Compound  Space group  Theory  Formation enthalpy [eV/atom]
K2CeUO6  Fm-3m  r2SCAN  -3.08
NbFe4Au  F-43m  r2SCAN  -0.03